Simulation summary

Q: What does r2SCAN+U give for the (001) SrCr2(P2O7)2 surface in #2 (top layer a half layer of SrCr, then O)?
A: The surface energy is 1.3 J/m^2.

Q: What does r2SCAN with HSE06 band edges give for a Mg vacancy (V_Mg) in Mg3BiN in #221?
A: The (−/0) thermodynamic transition level above the valence band edge is 0.01 eV, the (−/0) thermodynamic transition level below the conduction band edge is 1.25 eV, the (2−/−) thermodynamic transition level above the valence band edge is 0.03 eV and the (2−/−) thermodynamic transition level below the conduction band edge is 1.23 eV.

Q: What does r2SCAN give for the (10-11) PuS surface in #166 (top layer a half layer of Pu, then S)?
A: The surface energy is 1.5 J/m^2.

Task: estimate the HSE06 result for a Ge vacancy (V_Ge) in ilmenite-type MgGeO3.
Answer: (4−/3−) thermodynamic transition level above the valence band edge 3.73 eV and (4−/3−) thermodynamic transition level below the conduction band edge 2.20 eV

Q: What does r2SCAN give for Al in dilute solid solution in AlB2-type YB2 in #191 (remark: it replaces B)?
A: The dissolution energy at saturation is 1.73 eV, the volume change ΔV is 13.3 Å³ per solute atom and the E_bind of the solute with its most strongly bound neighboring vacancy is 0.28 eV.

Q: What does r2SCAN+rVV10 with HSE06 band edges give for Li substituting for Hg (Li_Hg) in MgHg2S3 in #36 (at the allowed chemical potentials that minimize its formation energy) (remark: further charges may be stable)?
A: The formation energy in the +1 charge state with the Fermi level at the valence band maximum is 0.88 eV and the formation energy in the -1 charge state with the Fermi level at the valence band maximum is 1.19 eV.

Q: What does r2SCAN give for the (100) BaPd4B surface in #62 (top layer Pd, then PdB)?
A: The surface energy is 1.2 J/m^2.

Q: What does r2SCAN give for the (111) SrIn surface in #43 (top layer Sr, then Sr and 2 In and, on the other side, top layer In, then Sr and In)?
A: The mean surface excess energy per unit area is 0.58 J/m^2 and the mean direction-averaged surface stress (tensile positive) is 0.5 N/m.

Q: What does r2SCAN+rVV10 with HSE06 band edges give for Sb substituting for Sn (Sb_Sn) in BaZnSnS4 in #43 (Wyck. 16b, frac. coords. 0.11 0.38 0.75)?
A: The luminescence band width at room temperature for capture of a hole by the defect with charge 0 is 0.47 eV.

Q: What does r2SCAN give for the (001) MgPtAl surface in #62 (top layer Mg, then Pt)?
A: The electron work function is 3.9 eV.

Q: What does r2SCAN with HSE06 band edges give for Co substituting for Ge (Co_Ge) in BaGe2O5 in #64 (Wyckoff position 8f (0, 0.17, 0.82))?
A: The (0/+) thermodynamic transition level above the valence band edge is 1.12 eV, the (0/+) thermodynamic transition level below the conduction band edge is 2.79 eV, the (−/0) thermodynamic transition level above the valence band edge is 2.04 eV, the (−/0) thermodynamic transition level below the conduction band edge is 1.87 eV, the (2−/−) thermodynamic transition level above the valence band edge is 3.81 eV and the (2−/−) thermodynamic transition level below the conduction band edge is 0.10 eV.

Task: estimate the r2SCAN result for the (001) Fe2As surface in #129 (top layer FeAs, then 2 Fe).
Answer: electron work function 4.4 eV

Q: What does r2SCAN with HSE06 band edges give for Mg substituting for Sb (Mg_Sb) in SbP5O14 in #62 (remark: further charges may be stable)?
A: The number of unpaired electrons (q = 0) is 1 and the number of unpaired electrons (q = -1) is 0.00.

Task: estimate the r2SCAN result for the (10-10) 6H-SiC surface (top layer a half layer of SiC, then SiC).
Answer: average surface stress (fxx + fyy)/2 (positive in tension) -0.6 N/m

Task: estimate the r2SCAN+rVV10 result for a random alloy of Pb0.743Ba0.257Te in Fm-3m.
Answer: mixing energy 23.6 meV/atom, regular-solution interaction parameter 0.247 eV per shared site, density 7.21 g/cc and excess volume over the linear Vegard interpolation between end members 0.3 %

Task: estimate the r2SCAN result for a disordered solid solution of Ga0.75In1.25O3 in #167.
Answer: mean nearest-neighbour In–O distance 2.18 Å and mean nearest-neighbour Ga–O distance 2.05 Å